Formula & Method & Valence offset (film less substrate) [eV] & Conduction offset (film less substrate) [eV] \\
\hline
SrGeTeO$_6$ (11$\bar{2}$0) [P312]/MoTe$_2$ (0001) [P6$_3$/mmc] heterojunction & r2SCAN+rVV10 with HSE06 band edges & -2.66 & 1.38 \\